{"formula": "SbB5N6", "sg": "P3m1", "case": "on the lattice of AlB5N6", "xc": "GGA-PBE", "average nearest-neighbor distance ⟨dNN⟩ [Å]": 1.539, "average Sb-site bond length (4 nearest neighbors) [Å]": 2.058}